With r²SCAN, we obtain for ZrTiPd₂Cu₂In₂ in P4̄m2, tetragonal an unscreened free-carrier plasma energy ħω_p of 3.47 eV, a smallest principal Drude plasma energy ħω_p of 3.40 eV, an energy of the lowest-lying plasmon of 13.22 eV, an opaque-surface solar absorptance α_sol of 49 %, a visible light transmission (VLT) through a 10 nm film of 33 % and a width of the hyperbolic region of 0.00 eV.

With r²SCAN, we obtain for SrRh₂Si₂ in Fddd, orthorhombic an unscreened free-carrier plasma energy ħω_p of 2.55 eV, a smallest principal Drude plasma energy ħω_p of 1.51 eV, an energy of the lowest-lying plasmon of 15.40 eV, a LSPR quality factor −ε′/ε″ (λ = 633 nm) of 0.06, an opaque-surface solar absorptance α_sol of 50 % and a visible light transmission (VLT) through a 10 nm film of 44 %.

With r²SCAN, we obtain for V₂FeB₂ in P4/mbm, tetragonal an unscreened free-carrier plasma energy ħω_p of 2.92 eV, a smallest principal Drude plasma energy ħω_p of 2.83 eV, an energy of the lowest-lying plasmon of 23.41 eV, an opaque-surface solar absorptance α_sol of 43 %, a visible light transmission (VLT) through a 10 nm film of 20 % and a width of the hyperbolic region of 0.00 eV.

With r²SCAN, we obtain for SrY₂Al₉ in R3̄m, rhombohedral an unscreened free-carrier plasma energy ħω_p of 3.57 eV, a smallest principal Drude plasma energy ħω_p of 3.38 eV, an energy of the lowest-lying plasmon of 14.00 eV, a LSPR quality factor −ε′/ε″ (λ = 633 nm) of 0.44, an opaque-surface solar absorptance α_sol of 32 % and a visible light transmission (VLT) through a 10 nm film of 18 %.

Calculations on La₂RhGa in P2₁/m, monoclinic with r²SCAN yield an unscreened free-carrier plasma energy ħω_p of 3.00 eV, a smallest principal Drude plasma energy ħω_p of 2.69 eV, an energy of the lowest-lying plasmon of 11.64 eV, a LSPR quality factor −ε′/ε″ (λ = 633 nm) of 0.24, an opaque-surface solar absorptance α_sol of 40 % and a visible light transmission (VLT) through a 10 nm film of 31 %.

With r²SCAN, we obtain for CaPdAg3 in P21/m an unscreened free-carrier plasma energy ħω_p of 5.34 eV, a smallest principal Drude plasma energy ħω_p of 5.09 eV, an energy of the lowest-lying plasmon of 8.52 eV, a LSPR quality factor −ε′/ε″ (λ = 633 nm) of 1.2, an opaque-surface solar absorptance α_sol of 30 % and a visible light transmission (VLT) through a 10 nm film of 46 %.

With r²SCAN, we obtain for Ti₄SiN₂ in Cmcm, orthorhombic an unscreened free-carrier plasma energy ħω_p of 3.03 eV, a smallest principal Drude plasma energy ħω_p of 2.06 eV, an energy of the lowest-lying plasmon of 15.93 eV, a LSPR quality factor −ε′/ε″ (λ = 633 nm) of 0.09, an opaque-surface solar absorptance α_sol of 43 % and a visible light transmission (VLT) through a 10 nm film of 28 %.

With r²SCAN, we obtain for Mg₅HfPd₆ in Immm, orthorhombic an unscreened free-carrier plasma energy ħω_p of 5.15 eV, a smallest principal Drude plasma energy ħω_p of 4.66 eV, an energy of the lowest-lying plasmon of 12.40 eV, a LSPR quality factor −ε′/ε″ (λ = 633 nm) of 0.75, an opaque-surface solar absorptance α_sol of 31 % and a visible light transmission (VLT) through a 10 nm film of 33 %.

Calculations on Pd₆Cu₅Sb in Cmmm, orthorhombic with r²SCAN yield an unscreened free-carrier plasma energy ħω_p of 5.03 eV, a smallest principal Drude plasma energy ħω_p of 4.41 eV, a LSPR quality factor −ε′/ε″ (λ = 633 nm) of 0.36, an opaque-surface solar absorptance α_sol of 35 %, a visible light transmission (VLT) through a 10 nm film of 26 % and a width of the hyperbolic region of 0.00 eV.

With r²SCAN, we obtain for Ba₃ScTa₂O₉ in P3̄m1, trigonal an unscreened free-carrier plasma energy ħω_p of 2.92 eV, a smallest principal Drude plasma energy ħω_p of 2.86 eV, an energy of the lowest-lying plasmon of 1.35 eV, a spectral width of the transmission window above the plasmon of 3.35 eV, an opaque-surface solar absorptance α_sol of 72 % and a visible light transmission (VLT) through a 10 nm film of 96 %.

Calculations on VMoB in Pnma with r²SCAN yield an unscreened free-carrier plasma energy ħω_p of 3.58 eV, a smallest principal Drude plasma energy ħω_p of 3.09 eV, an energy of the lowest-lying plasmon of 23.87 eV, an opaque-surface solar absorptance α_sol of 41 %, a visible light transmission (VLT) through a 10 nm film of 18 % and a width of the hyperbolic region of 0.00 eV.

With r²SCAN, we obtain for ZrGaAl in P6̄m2, hexagonal an unscreened free-carrier plasma energy ħω_p of 3.23 eV, a smallest principal Drude plasma energy ħω_p of 2.96 eV, an energy of the lowest-lying plasmon of 16.09 eV, an opaque-surface solar absorptance α_sol of 48 %, a visible light transmission (VLT) through a 10 nm film of 23 % and a width of the hyperbolic region of 0.00 eV.

Calculations on Na₄Pt₃ in P6/mmm, hexagonal with r²SCAN yield an unscreened free-carrier plasma energy ħω_p of 5.04 eV, a smallest principal Drude plasma energy ħω_p of 3.74 eV, an energy of the lowest-lying plasmon of 8.20 eV, a LSPR quality factor −ε′/ε″ (λ = 633 nm) of 0.72, an opaque-surface solar absorptance α_sol of 43 % and a visible light transmission (VLT) through a 10 nm film of 51 %.

Calculations on Ag₂MgGaTe₄ in I4̄, tetragonal with r2SCAN+rVV10 yield an unscreened free-carrier plasma energy ħω_p of 2.37 eV, an energy of the lowest-lying plasmon of 13.74 eV, an opaque-surface solar absorptance α_sol of 74 %, a visible light transmission (VLT) through a 10 nm film of 71 %, a width of the hyperbolic region of 0.00 eV and an average imaginary part of the interband relative permittivity (800–2500 nm) of 5.1.

Calculations on Zr₂IrCu in P2₁/m, monoclinic with r²SCAN yield an unscreened free-carrier plasma energy ħω_p of 2.98 eV, a smallest principal Drude plasma energy ħω_p of 2.92 eV, an energy of the lowest-lying plasmon of 15.20 eV, an opaque-surface solar absorptance α_sol of 43 %, a visible light transmission (VLT) through a 10 nm film of 25 % and a width of the hyperbolic region of 0.00 eV.

With r²SCAN, we obtain for Ti₃CoAl₃Si₂ in P6̄2m, hexagonal an unscreened free-carrier plasma energy ħω_p of 2.74 eV, a smallest principal Drude plasma energy ħω_p of 2.64 eV, an energy of the lowest-lying plasmon of 17.97 eV, an opaque-surface solar absorptance α_sol of 46 %, a visible light transmission (VLT) through a 10 nm film of 21 % and a width of the hyperbolic region of 0.00 eV.

Calculations on Ca₂Zn₇Al in P4̄m2, tetragonal with r²SCAN yield an unscreened free-carrier plasma energy ħω_p of 6.56 eV, a smallest principal Drude plasma energy ħω_p of 5.74 eV, an energy of the lowest-lying plasmon of 12.26 eV, a LSPR quality factor −ε′/ε″ (λ = 633 nm) of 0.89, an opaque-surface solar absorptance α_sol of 27 % and a visible light transmission (VLT) through a 10 nm film of 30 %.

With r²SCAN, we obtain for Sc₂RuIn₂ in I4/mmm, tetragonal an unscreened free-carrier plasma energy ħω_p of 4.14 eV, a smallest principal Drude plasma energy ħω_p of 3.96 eV, an energy of the lowest-lying plasmon of 12.17 eV, a LSPR quality factor −ε′/ε″ (λ = 633 nm) of 0.30, an opaque-surface solar absorptance α_sol of 36 % and a visible light transmission (VLT) through a 10 nm film of 15 %.

With r²SCAN, we obtain for Ti₂Fe₃Al in P6₃/mmc, hexagonal an unscreened free-carrier plasma energy ħω_p of 3.06 eV, a smallest principal Drude plasma energy ħω_p of 2.59 eV, an energy of the lowest-lying plasmon of 18.13 eV, a LSPR quality factor −ε′/ε″ (λ = 633 nm) of 0.06, an opaque-surface solar absorptance α_sol of 39 % and a visible light transmission (VLT) through a 10 nm film of 19 %.

With r²SCAN, we obtain for CaZr₄Pd₅ in P4/mmm, tetragonal an unscreened free-carrier plasma energy ħω_p of 4.07 eV, a smallest principal Drude plasma energy ħω_p of 2.03 eV, an energy of the lowest-lying plasmon of 11.20 eV, a LSPR quality factor −ε′/ε″ (λ = 633 nm) of 0.64, an opaque-surface solar absorptance α_sol of 38 % and a visible light transmission (VLT) through a 10 nm film of 47 %.

Calculations on RhPdPt₆ in P4/mmm, tetragonal with r²SCAN yield an unscreened free-carrier plasma energy ħω_p of 6.89 eV, a smallest principal Drude plasma energy ħω_p of 6.31 eV, a LSPR quality factor −ε′/ε″ (λ = 633 nm) of 0.89, an opaque-surface solar absorptance α_sol of 21 %, a visible light transmission (VLT) through a 10 nm film of 16 % and a width of the hyperbolic region of 0.00 eV.

Calculations on Ba2Pd4Zn3In in P-4m2 with r²SCAN yield an unscreened free-carrier plasma energy ħω_p of 3.87 eV, a smallest principal Drude plasma energy ħω_p of 2.81 eV, an energy of the lowest-lying plasmon of 9.40 eV, a LSPR quality factor −ε′/ε″ (λ = 633 nm) of 0.67, an opaque-surface solar absorptance α_sol of 35 % and a visible light transmission (VLT) through a 10 nm film of 36 %.

With r²SCAN, we obtain for Zr3Al5 in Pmmm an unscreened free-carrier plasma energy ħω_p of 4.08 eV, a smallest principal Drude plasma energy ħω_p of 3.67 eV, an energy of the lowest-lying plasmon of 16.27 eV, an opaque-surface solar absorptance α_sol of 44 %, a visible light transmission (VLT) through a 10 nm film of 23 % and a width of the hyperbolic region of 0.00 eV.

With r²SCAN, we obtain for LiCaSnN in I4mm, tetragonal an unscreened free-carrier plasma energy ħω_p of 4.94 eV, a smallest principal Drude plasma energy ħω_p of 2.02 eV, an energy of the lowest-lying plasmon of 2.36 eV, a spectral width of the transmission window above the plasmon of 0.00 eV, a LSPR quality factor −ε′/ε″ (λ = 633 nm) of 0.09 and an opaque-surface solar absorptance α_sol of 46 %.

Calculations on Ti6CN in C2/m with r²SCAN yield an unscreened free-carrier plasma energy ħω_p of 3.32 eV, a smallest principal Drude plasma energy ħω_p of 2.81 eV, an energy of the lowest-lying plasmon of 15.19 eV, an opaque-surface solar absorptance α_sol of 47 %, a visible light transmission (VLT) through a 10 nm film of 26 % and a width of the hyperbolic region of 0.03 eV.

Calculations on LaAg₃Ga in Cmcm, orthorhombic with r²SCAN yield an unscreened free-carrier plasma energy ħω_p of 3.97 eV, a smallest principal Drude plasma energy ħω_p of 3.65 eV, an energy of the lowest-lying plasmon of 10.07 eV, a LSPR quality factor −ε′/ε″ (λ = 633 nm) of 0.68, an opaque-surface solar absorptance α_sol of 33 % and a visible light transmission (VLT) through a 10 nm film of 38 %.

Calculations on Y₂AuSn₃ in Fmmm, orthorhombic with r²SCAN yield an unscreened free-carrier plasma energy ħω_p of 3.40 eV, a smallest principal Drude plasma energy ħω_p of 2.57 eV, an energy of the lowest-lying plasmon of 13.02 eV, a LSPR quality factor −ε′/ε″ (λ = 633 nm) of 0.18, an opaque-surface solar absorptance α_sol of 41 % and a visible light transmission (VLT) through a 10 nm film of 22 %.

Calculations on BaZn₂ in C2/m, monoclinic with r²SCAN yield an unscreened free-carrier plasma energy ħω_p of 2.40 eV, a smallest principal Drude plasma energy ħω_p of 1.52 eV, an energy of the lowest-lying plasmon of 9.36 eV, a LSPR quality factor −ε′/ε″ (λ = 633 nm) of 0.22, an opaque-surface solar absorptance α_sol of 41 % and a visible light transmission (VLT) through a 10 nm film of 32 %.

Calculations on Ti₄Ru₅Ga in P4/mmm, tetragonal with r²SCAN yield an unscreened free-carrier plasma energy ħω_p of 4.09 eV, a smallest principal Drude plasma energy ħω_p of 2.87 eV, an energy of the lowest-lying plasmon of 11.95 eV, an opaque-surface solar absorptance α_sol of 44 %, a visible light transmission (VLT) through a 10 nm film of 11 % and a width of the hyperbolic region of 0.00 eV.

Calculations on La₂AgC in Cmcm, orthorhombic with r²SCAN yield an unscreened free-carrier plasma energy ħω_p of 3.11 eV, a smallest principal Drude plasma energy ħω_p of 1.86 eV, an energy of the lowest-lying plasmon of 11.30 eV, an opaque-surface solar absorptance α_sol of 50 %, a visible light transmission (VLT) through a 10 nm film of 25 % and a width of the hyperbolic region of 0.00 eV.

Calculations on Zr₃TaC₄ in Cmmm, orthorhombic with r²SCAN yield an unscreened free-carrier plasma energy ħω_p of 5.22 eV, an energy of the lowest-lying plasmon of 16.84 eV, an opaque-surface solar absorptance α_sol of 54 %, a visible light transmission (VLT) through a 10 nm film of 34 %, a width of the hyperbolic region of 0.00 eV and an average imaginary part of the interband relative permittivity (800–2500 nm) of 6.8.

With r²SCAN, we obtain for Y₂Rh₃ZnGa₄ in P4̄m2, tetragonal an unscreened free-carrier plasma energy ħω_p of 4.59 eV, a smallest principal Drude plasma energy ħω_p of 2.89 eV, an energy of the lowest-lying plasmon of 14.54 eV, a LSPR quality factor −ε′/ε″ (λ = 633 nm) of 0.63, an opaque-surface solar absorptance α_sol of 34 % and a visible light transmission (VLT) through a 10 nm film of 35 %.